Crystal  Space group  System  Method  Remark  Result
CH2C(O)CHC(CH2)O* + O* → CH2C(O)CHC(CH)O* + OH* step on the (111) surface of Pt  -  -  harmonic transition-state theory on RPBE//rev-vdW-DF2  -  lg(kf/s⁻¹) at 200 °C, site-normalised, unit coverages -2.9; lg(kf/s⁻¹) at 300 °C, site-normalised, unit coverages -0.1; lg(kf/s⁻¹) at 400 °C, site-normalised, unit coverages 1.9; log10 of the reverse reaction rate per site in s⁻¹ at unit coverages and 300 °C -2.0
TiTaN2  I41/amd  Ag on N's site, an ordered alloy  optB86b-vdW on r2SCAN geometries  not checked against measurements  solution energy of Ag relative to bulk Ag and N2 8.15 eV
reaction Zr(CH3CH(CH2)CH3)Cl3* + H* → ZrCl3* + CH3CH(CH3)CH3* on Al-terminated D023-ZrAl3(110)  -  -  rev-vdW-DF2  this method missed its lab check  ΔE‡ from the separately adsorbed reactants 0.77 eV
rhombohedral perovskite lanthanum aluminate  -  Ru_i  r2SCAN with HSE06 band edges  a lower state may be missing; such peaks were too low in GaN  emission peak energy for radiative hole capture in charge state 0 2.01 eV
indium gallium oxide (amorphous, 3 In per 1 Ga)  -  O atom (bonded to 2 In and 1 Ga; to 3 In and 1 Ga without the defect; 1.69 Å from the defect) at an O vacancy (charge +2; the missing O was bonded to 2 In and 1 Ga; nearest metals Ga at 2.1 Å, In at 2.5 Å, In at 2.7 Å, In at 3.1 Å and In at 3.2 Å)  r2SCAN  such values missed their lab check; a learned potential made the glass  ¹⁷O C_Q 4.49 MHz; ηQ 0.77
HZO  Pc  (N_O + Y_Zr) complex, polar orthorhombic phase, Hf and Zr in alternate (001) planes, charge +1, spin 1/2, on the O site with 2 Hf and 1 Zr at a mean 2.11 Å, about C1 symmetry, nucleus: Zr with 7 O at 1.99 to 2.26 Å, 2.99 Å from the atom with the most spin  HSE06  the isotropic part lacks core polarization  ⁹¹Zr anisotropic hyperfine coupling constant b (A∥ = a + 2b) -1.36 MHz
HCHO* → HCO* + H* on Rh(111) precovered with 6.0 Cl/nm²  -  simulation cell of 1.01 nm² in the surface plane  harmonic transition-state theory on rev-vdW-DF2  this method missed its lab check on clean surfaces' barriers  log10 kf(200 °C) in s⁻¹ 11.2; log10 kf(300 °C) in s⁻¹ 11.3; log10 kf(400 °C) in s⁻¹ 11.4; log10 of the reverse reaction rate per site in s⁻¹ at unit coverages and 300 °C 6.9
gaseous Co(NO)  -  name: nitrosylcobalt  ωB97M-V//ωB97X-D3(BJ)  a ground state's spin is unsure; spin-contaminated; lacks the spin-orbit correction  cation relaxation energy (E_relaxed − E_neutral geometry) -0.28 eV; anion energy change on optimisation from the neutral molecule's geometry -0.11 eV
Mn substituting for Cu at the coincidence interface of Al-terminated θ-CuAl2(001) with Ti(0001)  -  1 solute per 1.08 nm², 3:15 surface unit cell match, twist angle 15°, Ti strain 0.1% and -3.6%  RPBE  the same calculation in r2SCAN missed its lab check; an idealized interface, with no sites tried inside the Ti; the partner has distorted; the interface was relaxed in a higher electronic state; the conductor would break within itself first; the fracture surfaces are metastable  solute-induced change in the work of separation per solute atom in the Rice-Wang model, solute on the Ti side after fracture (negative = embrittling) 1.03 eV
gaseous As(O)H2  -  name: dihydridooxoarsenic  binary-encounter-Bethe (BEB) theory on G0W0 levels//ωB97X-D3(BJ)  not checked against measurements  total electron-impact ionization cross section Q_ion(100 eV) 5.99 Å²; total electron-impact ionization cross section Q_ion(200 eV) 4.74 Å²; total electron-impact ionization cross section Q_ion(500 eV) 2.78 Å²; total electron-impact ionization cross section Q_ion(1000 eV) 1.68 Å²
aqueous-phase Si–Ge bond scission by HF + H3O⁺ in the SiGe model cluster SiH(OH)2-GeH3  -  with 3 extra water molecules treated explicitly, 1 mol L⁻¹ preassembled etchant, via an associative pathway  ωB97M-V/SMD//B3LYP-D4  this method missed its lab check  G(reactant complex) − G(separated reactants) at 25 °C 25.7 kJ mol⁻¹; free energy of TS1 (Si–F formation with H transfer) relative to the isolated reactants at 25 °C 68.5 kJ mol⁻¹; Gibbs energy change from the separated reactants to the first intermediate (adduct) at 25 °C 48.2 kJ mol⁻¹; free energy of the second transition state (Si–Ge bond breaking) relative to the isolated reactants at 25 °C 73.9 kJ mol⁻¹; free energy of intermediate 2, with the bond cleaved and a new group on the centre, relative to the isolated reactants at 25 °C 55.6 kJ mol⁻¹; Gibbs free energy change from the separated reactants to the product complex at 25 °C -98.9 kJ mol⁻¹
the aqueous oxidation of the Si-Si bond of SiF3-SiF3 (a cluster model of silicon) by H2O2  -  3 further explicit waters, etchant at 1 mol/L, multistep oxidation  ωB97M-V/SMD//B3LYP-D4  this method missed its lab check; no saddle was found, so a constrained structure stands in for it  TS6 Gibbs energy vs. free reactants (Si-O bond rupture, 25 °C) -0.2 kJ mol⁻¹
MgZnSe2  P-4m2  Rh_Zn, ordered alloy  DD-RSH-CAM  -  lower end of the stable charge-state range -1 e
boron arsenide  F-43m  pulled along [100] under a steady isostatic pressure of 8 GPa, otherwise free to deform, stress and strain zeroed after pressurization  r2SCAN  not checked against measurements  ideal tensile strength (ITS, first local maximum in true stress) 62.9 GPa; nominal tensile strain at the stress maximum 32.5 %
rutile titanium dioxide  P42/mnm  Pt_Ti, charge +1, spin 1/2, about C1 symmetry, nucleus: O with 3 Ti at 1.93 to 1.99 Å, 2.76 Å from the atom with the most spin, mean of 2 alike  HSE06  -  ¹⁷O Fermi contact term -3.29 MHz; electron–nuclear dipolar coupling constant T for ¹⁷O (A∥ = A_iso + 2T) -3.16 MHz; ¹⁷O CQ 1.87 MHz; quadrupolar asymmetry parameter ηQ 0.78; integrated spin magnetization in the atom's Voronoi volume 0.017 electrons; integrated s spin density inside the atomic PAW sphere 0.001 electrons
indium zinc oxide (amorphous, 2 In per 1 Zn)  -  O atom (bonded to 3 In at 2.06 to 2.15 Å), melt-quench model no. 7, without defects  r2SCAN  such values missed their lab check; a learned potential made the glass  ¹⁷O C_Q 4.01 MHz; ηQ 0.27